First-principles data

## ScCoC2 in Amm2
PBEsol, quasi-harmonic to first order results
average linear thermal expansion coefficient at 300 K (PBEsol): 7.5 ppm/K
linear thermal expansivity α averaged from 300 K to 1000 K using the PBEsol functional: 8.9 ppm/K
mode-averaged Grüneisen parameter at 300 K calculated with the PBEsol functional: 1.30
PBEsol temperature derivative of pressure at constant volume at 300 K: 3.85 MPa/K

## Ca2AuN in Cmcm
DFT (r2SCAN) results
magnetic moment per atom: 0.00 μ_B/atom

## Nb3GeH in P42/mmc
DFT (r2SCAN) results
room-temperature resistivity: 101.0 μΩ-cm

## YThB2N2 in Pmma
DFT (r2SCAN) results
calculated band gap: 0.00 eV

## Bi2TeS2 in R3m
DFT (r2SCAN) results
calculated band gap: 1.11 eV

## BiSn2Te2 in R-3m
r²SCAN, for the best-conducting or the mean polarisation results
lowest plasmon energy for the most conductive or the average polarisation: 15.76 eV

## CsCl3 in Pnma
r²SCAN+rVV10 results
atomic volume: 32.6 A^3/atom

## LiSr2Fe2N3 in C2/c
DFT (r2SCAN) results
atomic volume: 15.3 A^3/atom

## K4GeSi2Te6 in C2
DFT (r2SCAN) results
ε∞ (r2SCAN): 6.46

## CsPbBO3 in P213
a calculation of effective masses (r²SCAN on HSE06's structure, without spin-orbit coupling) results
smallest principal effective mass of holes: 3.30 m_0
mh* along the heaviest direction: 3.30 m_0
splitting between the top two valence bands at the VBM: 0.10 eV
minimum interband spacing to the next-higher band over near-edge electron states: 0.00 eV
minimum splitting between the top two valence bands near the VBM: 0.00 eV
energy separation between the CBM and the opposite-spin conduction band edge: 0.00 eV

## GaSe in P-3m1
derived from a calculation of effective masses (r²SCAN on HSE06+D3's structure, without spin-orbit coupling) results
average in-plane me*: 0.15 m_0

## LiPb3BiO5 in Cm
hybrid DFT (HSE06) results
formation energy from the elements: -1.10 eV atom⁻¹